Crystal & Symmetry & Method & Formation energy from the elements [eV/atom] & lab value \\
\hline
CuSbS2 & R3m & r2SCAN meta-GGA & -0.05 & CuSbS2 (Pnma): formation enthalpy = -119 kJ/mol (298 K, EMF) \\
NaLaTi2O6 & I-42m & BLYP & -3.21 & - \\